Relaxed structures from a DFT study of amorphous Ti36Si54O10; melt-quenched

They can include metastable forms, forms that only their symmetry keeps from distorting, and reference structures, such as a clean host or a free molecule. Many lattices were held, and may come from another functional. Learned potentials proposed many of the starting structures, and made any amorphous part.

A cell of the glass (14 O, 76 Si and 50 Ti atoms), relaxed in PBEsol with its volume free:
140
Lattice="12.5642 0 0 0 12.5642 0 0 0 12.5642" pbc="T T T"
Ti 11.328 8.961 0.332
Ti 1.722 7.679 0.529
Si 3.29 10.034 0.532
Ti 1.202 4.601 0.621
Ti 2.716 0.26 0.827
Si 8.378 5.766 0.808
Ti 7.28 1.618 0.908
Si 3.59 5.822 0.901
Si 5.629 10.184 0.905
O 11.528 10.96 0.918
Si 5.222 0.091 1.033
Si 0.658 2.027 0.962
Ti 4.207 3.356 1.179
O 11.916 5.011 1.175
Ti 6.851 8.006 1.223
Si 9.891 2.037 1.265
Ti 0.88 10.563 1.366
Si 8.995 12.326 1.67
Ti 11.651 0.251 1.789
Ti 10.897 6.476 1.929
Si 9.227 8.362 1.858
Ti 6.028 5.547 2.034
Ti 11.676 3.556 2.439
O 5.438 7.335 2.447
Si 0.058 8.294 2.372
Si 2.615 8.975 2.545
Ti 8.702 3.885 2.645
Ti 10.421 10.375 2.635
Si 1.942 6.51 2.747
Si 6.185 2.956 2.838
Ti 6.779 11.498 2.766
Si 3.601 1.573 2.926
Si 2.142 4.018 2.873
Si 1.552 12.446 3.018
Si 4.076 11.693 3.088
Si 8.302 6.478 3.202
Ti 5.1 8.96 3.336
Si 7.838 1.221 3.523
Si 7.848 9.347 3.578
Si 0.085 1.678 3.784
Si 10.124 1.957 3.794
Si 10.356 5.247 4.13
Si 12.01 11.744 4.172
Ti 4.287 3.664 4.346
Si 6.724 4.805 4.429
Si 12.388 6.794 4.362
Si 12.198 9.372 4.433
Ti 9.987 7.93 4.543
Ti 2.018 10.454 4.463
Ti 5.575 0.986 4.739
Si 12.497 4.236 4.743
Si 3.024 8.009 4.788
Si 2.041 2.524 4.942
Si 5.525 10.918 4.96
Ti 2.084 5.628 5.127
Si 9.802 10.636 5.077
Si 7.728 11.859 5.254
Si 8.739 3.912 5.436
Si 7.329 7.848 5.471
Ti 5.007 6.414 5.746
Si 3.513 12.14 5.708
O 4.947 2.534 5.8
O 3.783 4.812 5.846
Ti 0.841 0.471 5.923
Si 11.383 2.187 5.867
Ti 8.914 1.461 6.05
Si 10.967 12.431 6.435
Ti 0.75 8.33 6.486
Ti 10.937 5.414 6.601
Ti 4.05 9.668 6.565
Si 6.83 10.085 6.835
Ti 6.353 3.436 6.937
Si 10.966 9.535 6.917
Si 1.539 10.728 6.852
Si 9.43 7.622 6.961
Si 6.587 0.575 7.106
Ti 3.64 1.753 7.054
Ti 0.611 3.544 7.11
Si 3.09 7.395 7.131
Si 8.227 5.415 7.271
Si 1.007 5.975 7.415
O 2.434 3.171 7.69
Ti 9.037 11.317 7.67
Ti 3.484 4.88 7.821
Si 10.569 3.219 7.984
Si 5.94 5.85 8.107
Si 11.58 7.323 8.196
Si 4.138 11.915 8.206
Si 12.343 1.464 8.267
Si 8.156 2.373 8.282
O 4.844 3.127 8.294
Ti 7.34 8.059 8.322
Si 1.846 0.056 8.383
Ti 12.029 11.448 8.482
Si 5.267 9.83 8.79
Si 7.581 0.169 9.248
Ti 9.704 6.067 9.222
Si 1.886 7.438 9.211
Si 0.087 9.142 9.168
Ti 2.459 10.074 9.153
Ti 5.319 1.42 9.293
Si 12.25 4.864 9.299
Ti 4.516 7.513 9.344
Ti 10.023 0.941 9.426
Ti 9.913 9.271 9.448
Ti 1.86 2.645 9.536
Si 7.657 4.51 9.456
O 10.26 11.395 9.454
Si 7.367 10.437 9.745
O 3.095 4.325 9.82
O 8.662 7.661 9.807
Ti 5.089 4.299 10.024
Si 0.409 0.481 10.401
Si 9.857 3.427 10.361
Si 3.254 0.798 10.726
Ti 7.526 2.28 10.701
Ti 12.295 7.047 10.773
Ti 2.648 5.791 11.005
Ti 4.681 10.935 11.081
Si 3.175 8.502 11.212
Si 5.931 8.619 11.168
Si 12.557 3.187 11.268
Si 0.792 9.379 11.42
Si 1.984 11.41 11.389
Ti 10.967 11.435 11.435
Si 6.461 0.045 11.48
O 9.926 9.583 11.524
Si 8.818 0.297 11.722
Si 5.154 2.249 11.702
Si 5.184 6.355 11.718
Ti 9.247 7.547 11.679
Si 11.219 1.347 11.942
O 7.482 8.439 11.905
O 0.979 6.147 11.996
Si 2.469 2.57 12.108
Ti 10.728 5.031 12.12
Si 6.328 4.243 12.317
Ti 8.153 10.388 12.312
O 11.069 7.014 12.362
Si 8.658 3.575 12.505

A cell of the glass (14 O, 76 Si and 50 Ti atoms), relaxed in PBEsol with its volume free:
140
Lattice="12.585 0 0 0 12.585 0 0 0 12.585" pbc="T T T"
Si 9.265 0.91 0.062
Si 6.006 8.121 0.084
Ti 4.639 0.636 0.179
Si 0.083 10.508 0.187
Ti 2.44 5.213 0.618
O 5.463 11.416 0.601
O 0.533 4.937 0.954
Ti 4.053 10.119 1.032
Si 2.29 1.484 1.143
Si 10.938 2.403 1.149
O 4.066 4.269 1.092
Si 10.053 5.692 1.097
Ti 12.332 0.153 1.393
Ti 10.179 8.442 1.514
Si 8.066 9.985 1.513
Si 6.965 4.361 1.606
Ti 4.993 6.035 1.613
Si 2.075 11.644 1.626
Ti 7.784 7.017 1.679
Si 2.298 7.561 1.747
Si 10.368 11.065 1.664
Si 0.103 8.897 1.942
Si 8.337 12.544 2.106
Ti 0.671 3.36 2.154
Ti 12.46 6.328 2.173
Si 5.97 8.878 2.281
Si 8.416 2.445 2.35
Si 3.955 0.319 2.582
Ti 3.66 3.015 2.72
O 2.228 4.412 2.727
Ti 6.102 11.54 2.665
Si 6.08 1.732 3.058
Ti 10.444 4.015 3.115
Si 3.864 8.475 3.208
Si 10.115 6.616 3.308
O 12.329 4.684 3.383
Si 0.574 10.718 3.386
Si 11.799 1.766 3.526
Ti 1.696 0.852 3.699
Si 7.726 5.282 3.673
Ti 2.968 5.928 3.671
Si 10.919 9.494 3.657
Si 11.255 12.059 3.694
Si 8.609 8.432 3.761
Si 5.285 4.761 4.015
Ti 3.006 10.883 3.994
Si 9.497 1.072 4.232
Ti 6.08 7.24 4.164
Ti 8.911 11.082 4.179
Si 6.749 9.725 4.458
O 2.721 2.368 4.552
Ti 8.129 3.007 4.881
Si 6.931 0.356 4.989
Ti 11.8 5.625 5.033
Ti 4.123 0.8 5.062
Si 1.397 7.198 5.075
O 2.343 12.408 5.193
Si 11.975 8.233 5.343
Si 5.746 2.716 5.367
Si 5.15 11.048 5.385
Si 10.585 3.089 5.596
Si 9.315 5.133 5.609
O 2.263 9.954 5.608
Ti 3.504 3.633 5.744
Ti 3.583 8.495 5.683
Si 4.375 6.092 5.854
Si 8.196 7.326 5.886
Ti 11.434 10.731 5.864
Si 11.662 0.763 6.13
Si 1.442 5.027 6.128
Ti 6.733 5.127 6.503
Si 5.961 8.064 6.521
Ti 8.876 0.393 6.656
Si 7.042 10.672 6.821
Ti 3.113 11.326 6.816
O 3.74 0.695 7.072
Ti 1.298 9.161 7.138
Si 9.326 10.356 7.103
Si 7.137 2.315 7.267
Ti 12.479 3.377 7.276
Ti 10.473 7.949 7.258
Si 0.592 11.846 7.336
Ti 5.668 0.273 7.437
Si 11.047 5.444 7.478
Si 2.415 6.807 7.452
O 3.877 3.302 7.58
Ti 9.147 3.547 7.835
Si 8.846 6.055 8.043
O 1.401 2.436 8.184
Si 3.703 8.943 8.235
Si 10.859 1.773 8.278
O 5.911 4.925 8.333
Ti 7.627 8.241 8.324
Si 11.776 9.819 8.295
Ti 4.897 6.609 8.404
Ti 2.367 4.203 8.494
Ti 2.561 0.924 8.592
Si 5.026 10.864 8.711
Si 0.127 7.493 8.819
Ti 10.653 11.928 8.877
Ti 5.137 3.241 9.042
Si 8.674 1.096 9.116
Si 2.265 10.874 9.165
Ti 7.657 11.197 9.303
Si 9.62 9.498 9.409
Si 12.384 4.952 9.5
O 6.323 7.357 9.603
Si 0.403 12.307 9.655
Ti 7.174 5.471 9.799
Ti 0.338 2.336 9.934
Ti 2.528 7.342 9.943
Ti 10.435 7.113 9.962
Si 6.29 0.834 10.133
Si 7.544 2.967 10.268
Si 9.628 4.685 10.266
Ti 5.368 8.947 10.36
Si 4.081 12.323 10.396
Si 3.888 5.121 10.515
Ti 0.504 9.553 10.45
Si 10.412 2.428 10.746
Si 3.26 2.193 10.832
Si 1.65 4.341 10.944
O 6.678 10.4 10.917
Si 9.497 11.516 11.111
Si 2.962 9.712 11.278
Si 11.57 0.211 11.494
Ti 8.196 9.287 11.573
Si 10.767 9.3 11.691
Ti 1.887 12.403 11.663
Si 8.8 6.784 11.869
Si 3.894 7.188 12.044
Ti 11.789 4.41 12.147
Ti 5.202 3.682 12.245
Si 1.341 7.796 12.179
Si 6.693 5.704 12.264
Si 11.585 7.1 12.278
Ti 7.153 11.796 12.271
Si 6.933 1.773 12.441
Si 0.437 2.114 12.401
Ti 8.794 3.55 12.576

A cell of the glass (14 O, 76 Si and 50 Ti atoms), relaxed in PBEsol with its volume free:
140
Lattice="12.602 0 0 0 12.602 0 0 0 12.602" pbc="T T T"
Si 9.236 0.929 0.052
Si 6.126 8.058 0.056
Ti 4.616 0.616 0.17
Si 0.135 10.604 0.183
O 5.421 11.388 0.55
Ti 2.508 5.228 0.642
O 0.612 4.965 1.003
Ti 4.068 10.015 0.971
Si 2.317 1.542 1.132
Si 10.153 5.86 1.08
Si 10.952 2.422 1.177
O 4.095 4.264 1.152
Ti 12.398 0.214 1.396
Si 8.069 9.993 1.48
Si 2.19 11.719 1.488
Si 6.993 4.273 1.617
Ti 5.067 6.022 1.623
Ti 10.205 8.578 1.584
Ti 7.858 6.905 1.675
Si 10.447 11.178 1.698
Si 2.351 7.571 1.797
Si 0.155 8.924 1.881
Si 8.311 12.549 2.065
Ti 0.703 3.38 2.183
Ti 12.531 6.361 2.211
Si 8.484 2.4 2.34
Si 6.02 8.826 2.253
Si 3.97 0.337 2.595
Ti 6.085 11.502 2.591
Ti 3.669 3.001 2.78
O 2.249 4.411 2.793
Si 6.096 1.717 3.02
Ti 10.407 4.148 3.047
Si 3.918 8.503 3.232
Si 0.626 10.853 3.174
Si 10.221 6.723 3.347
O 12.329 4.674 3.391
Si 11.738 1.816 3.483
Ti 1.665 0.814 3.673
Si 7.696 5.241 3.699
Ti 3.002 5.942 3.684
Si 11.117 9.529 3.687
Si 8.583 8.375 3.762
Si 11.357 12.13 3.81
Ti 2.976 10.878 4.001
Ti 8.988 10.965 3.965
Si 5.289 4.728 4.066
Ti 6.093 7.215 4.166
Si 9.408 0.897 4.287
Si 6.773 9.738 4.44
O 2.685 2.337 4.593
Ti 8.126 2.925 4.845
Si 6.85 0.246 4.915
Ti 11.813 5.613 5.033
Ti 4.069 0.749 5.079
Si 1.381 7.183 5.053
O 2.292 12.406 5.193
Si 5.74 2.629 5.361
Si 11.992 8.221 5.424
Si 5.096 10.96 5.414
Si 10.645 3.015 5.489
Si 9.325 5.047 5.58
O 2.209 9.955 5.62
Ti 3.548 8.497 5.696
Ti 3.511 3.595 5.769
Si 4.361 6.071 5.875
Si 8.185 7.241 5.871
Ti 11.366 10.7 5.961
Si 1.446 5.029 6.142
Si 11.373 0.766 6.491
Ti 6.743 5.058 6.486
Si 5.935 8.039 6.51
Ti 8.668 0.172 6.614
Ti 3.044 11.324 6.853
Si 9.167 10.215 6.976
Si 6.847 10.485 6.978
O 3.707 0.651 7.07
Si 7.161 2.24 7.241
Ti 1.266 9.198 7.192
Ti 12.42 3.373 7.31
Ti 10.434 7.932 7.281
Ti 5.654 0.203 7.424
Si 11.038 5.445 7.429
Si 0.49 11.871 7.395
Si 2.398 6.842 7.455
O 3.856 3.23 7.621
Ti 9.219 3.464 7.785
Si 8.877 5.98 8.086
O 1.418 2.633 8.188
O 5.915 4.87 8.295
Ti 7.63 8.155 8.301
Si 3.672 8.957 8.271
Ti 4.912 6.58 8.387
Si 11.765 9.785 8.442
Ti 2.538 1.091 8.542
Ti 2.437 4.357 8.488
Ti 10.539 11.912 8.706
Si 11.035 1.851 8.75
Si 0.157 7.493 8.875
Si 4.86 10.928 8.864
Si 8.724 1.056 9.007
Ti 5.175 3.185 9.04
Si 2.131 11.085 9.244
Ti 7.626 11.183 9.323
Si 9.565 9.503 9.379
Si 12.218 5.036 9.535
Si 0.205 0.168 9.562
O 6.33 7.291 9.591
Ti 7.162 5.39 9.785
Ti 0.597 2.711 10.026
Ti 10.5 7.164 10.017
Ti 2.599 7.318 9.962
Si 6.377 0.786 10.109
Si 7.655 2.89 10.211
Si 9.674 4.655 10.224
Si 4.034 0.041 10.343
Ti 5.43 8.903 10.366
Si 4.026 5.111 10.53
Ti 0.562 9.475 10.542
Si 3.213 2.386 10.88
Si 1.633 4.881 10.858
O 6.708 10.369 10.932
Si 10.686 2.509 11.064
Si 9.478 11.552 11.067
Si 3.07 9.736 11.171
Si 11.526 0.109 11.572
Ti 8.242 9.267 11.594
Ti 1.756 12.564 11.584
Si 10.793 9.386 11.733
Si 8.786 6.724 11.825
Si 4.01 7.175 12.061
Ti 11.857 4.535 12.246
Si 1.541 7.837 12.223
Ti 5.199 3.653 12.312
Si 6.73 5.617 12.272
Si 11.744 7.263 12.331
Ti 7.137 11.8 12.271
Si 6.937 1.761 12.376
Si 0.436 2.173 12.437
Ti 8.814 3.585 12.554

A cell of the glass (14 O, 76 Si and 50 Ti atoms), relaxed in PBEsol with its volume free:
140
Lattice="12.5583 0 0 0 12.5583 0 0 0 12.5583" pbc="T T T"
Si 2.152 1.604 0.002
Si 5.484 8.786 0.116
Si 6.818 1.136 0.338
Ti 4.18 12.541 0.269
O 2.217 7.806 0.397
Ti 9.2 5.696 0.591
O 1.01 5.492 0.811
Si 9.039 8.451 0.905
Si 7.006 4.035 0.952
Ti 8.652 11.521 1.138
Ti 4.553 4.928 1.16
Si 3.523 10.146 1.302
Ti 0.159 0.743 1.439
Ti 1.769 3.708 1.367
Ti 6.821 6.932 1.434
Si 10.064 1.108 1.559
Si 4.018 2.205 1.642
Si 0.834 10.656 1.653
Ti 11.884 5.356 1.85
Si 7.09 9.578 1.834
Ti 11.64 8.803 1.937
Ti 2.018 6.698 2.029
Si 6.025 12.255 1.983
Si 11.969 2.973 2.217
Si 9.489 3.713 2.261
O 2.952 4.982 2.369
O 5.181 6.454 2.39
Si 11.12 11.402 2.36
O 0.81 8.168 2.58
Ti 7.786 1.599 2.664
Si 3.03 12.049 2.735
Si 10.203 6.97 2.788
Si 5.949 3.319 2.942
Ti 4.947 8.441 2.852
Si 8.264 5.747 3.122
Si 1.902 1.821 3.276
O 0.792 5.775 3.322
O 3.181 7.689 3.254
Ti 2.213 9.463 3.542
Si 9.167 12.08 3.714
Ti 3.55 3.71 3.785
Si 7.402 8.116 3.815
Ti 6.964 11.108 3.926
Ti 0.753 11.989 3.881
Ti 4.784 0.978 3.952
Ti 5.852 5.803 4.136
Si 12.137 1.683 4.197
Ti 12.409 7.276 4.224
Si 9.655 1.758 4.279
Si 11.542 9.878 4.295
Si 4.563 10.759 4.317
Ti 0.586 4.095 4.393
Si 10.736 4.974 4.477
O 4.002 5.39 4.731
Si 9.161 9.726 4.696
Ti 8.134 3.836 4.793
O 1.564 8.13 5.03
Si 7.13 0.901 5.245
O 4.459 2.539 5.218
Ti 3.24 7.073 5.182
Ti 9.407 7.13 5.195
Ti 11.079 12.18 5.447
Si 5.58 7.903 5.528
Si 2.715 11.633 5.598
O 6.431 4.588 5.673
Ti 10.758 2.922 6.092
Ti 0.901 9.687 6.09
Si 0.776 0.48 6.244
Si 6.315 9.973 6.151
Ti 2.918 1.79 6.287
Si 2.342 4.348 6.275
Si 11.484 7.996 6.482
Ti 8.354 11.348 6.485
Ti 5.738 2.961 6.654
Si 9.609 5.153 6.686
Ti 7.178 6.16 6.706
Si 0.536 2.892 6.837
Ti 12.167 5.506 6.826
Ti 5.18 12.074 6.789
Si 9.494 0.979 6.874
Si 8.302 8.679 6.912
Ti 3.88 9.603 6.855
Si 10.552 10.148 7.014
Si 8.437 3.099 7.341
Si 2.179 6.369 7.447
Si 4.673 7.267 7.708
Si 12.49 11.415 7.683
Si 7.024 1.002 7.936
O 5.434 4.073 8.219
O 4.082 10.903 8.236
Ti 2.397 11.958 8.244
Ti 11.784 1.199 8.317
Si 11.17 3.783 8.42
Ti 9.869 7.159 8.359
Si 4.32 1.334 8.463
Si 2.218 8.555 8.569
Si 7.033 11.301 8.586
Si 1 4.661 8.823
Si 7.087 7.804 8.785
Ti 12.187 9.109 8.777
Si 1.777 1.956 8.893
Si 8.299 5.22 8.864
Si 9.387 12.448 8.926
Ti 3.534 3.826 9.02
Ti 9.104 9.918 9.115
Ti 5.707 5.649 9.384
Ti 6.966 3.077 9.492
Si 12.273 6.67 9.565
Si 11.311 11.4 9.68
Si 2.973 6.277 9.783
Ti 4.909 11.63 9.874
Ti 4.607 8.284 10.175
Si 6.698 9.756 10.331
Si 1.161 10.667 10.275
O 8.421 2.153 10.449
Si 12.453 3.104 10.401
Si 2.872 0.387 10.603
Si 10.028 5.978 10.628
Si 10.438 8.385 10.597
Ti 7.691 0.341 10.658
Ti 0.28 0.602 10.805
Si 5.331 1.472 10.849
Ti 1.533 8.197 11.037
Si 7.661 4.99 11.184
Ti 7.856 7.576 11.174
Si 5.287 3.895 11.389
Ti 0.959 5.321 11.388
Si 3.437 10.207 11.419
Si 2.938 3.778 11.634
Si 8.838 10.051 11.636
Si 10.11 12.492 11.686
Si 5.656 6.417 11.812
Ti 11.646 10.264 11.973
Si 11.035 4.352 12.081
Si 11.284 1.969 12.249
Ti 8.745 2.729 12.214
Si 3.369 6.81 12.179
Si 11.787 7.47 12.284
Si 6.347 11.168 12.335
Si 1.609 11.782 12.412
